Calculated properties

According to DFT-LDA, Hf2VS2Se4 [P-3m1, trigonal] (+0.8% uniaxial strain along [0001]) has a density of states within about 0.2 eV of the Fermi level of 0.257 states/eV per atom, a spin polarisation near the Fermi level of 65.72 % and a largest spin moment on one atom of 1.119 μB.